Computed values

monoclinic sodium hydroxide, (001) plane strained biaxially by -1% by GGA-PBE -> effective mass of electrons 0.49 m₀
monoclinic In2GaP3 (Cm), (001) plane strained biaxially by -0.5% by GLLB-SC -> effective mass of electrons 0.12 m₀
orthorhombic magnesium hafnate (MgHfO3) (Cmce) by GGA-PBE -> effective mass of electrons 0.55 m₀
tetragonal lithium indium oxide, (001) plane strained biaxially by +2.4% by RPBE -> effective mass of electrons 0.29 m₀
cubic calcium hafnate (CaHfO3) (Pm-3m), constrained to the CaTiO3 lattice by GGA-PBEsol -> effective mass of electrons 0.43 m₀
trigonal GeBi3SbTe7 (P3m1) by GGA-PBE -> effective mass of electrons 0.12 m₀
rhombohedral GaAlO3 (R32) by PW91 -> effective mass of electrons 0.32 m₀
Ga2PAs (Pm), +2.4% biaxial strain in the (010) plane by DFT-LDA -> effective mass of electrons 0.05 m₀
trigonal CdZn3S2Se2 (P3m1), (0001) plane strained biaxially by -2.4% by WC -> effective mass of electrons 0.11 m₀
trigonal Zn3SSeTe (P3m1) by GGA-PBEsol (remark: doubtful: the gap is so narrow that the bands may be inverted) -> effective mass of electrons 0.09 m₀
LuTaO4 (P21) by GGA-PBE -> effective mass of electrons 1.84 m₀
orthorhombic Mg2Zn2S3Se (Amm2) by GGA-PBE -> effective mass of electrons 0.20 m₀
SiO2 (P6322), -0.75% biaxial strain in the (11-20) plane by r²SCAN -> effective mass of electrons 0.57 m₀; vs experimental value: SiO2 (amorphous): electron mass 0.5 m_e (film, tunnelling effective mass, thermally grown thin oxide, Fowler-Nordheim tunnelling)
monoclinic ScCu2InO4 (C2/m), uniaxially strained by +1.5% along [001] by PBE+D2 -> effective mass of electrons 0.53 m₀
ordered Hf0.75Zr0.25Se2, isolated sheet, uniaxial strain εxx = +6%, x ∥ shortest lattice vector by GGA-PBE -> effective mass of electrons 0.36 m₀
monoclinic ZrTi2O6 (C2), under biaxial strain of +1.5% in the (100) plane, other dimensions fixed by DFT-LDA -> effective mass of electrons 1.12 m₀